Simulation summary

HSE06 run on KCs2HSe2O8 [C2/m, #12] finished: mean atomic volume = 19.2 Å³/atom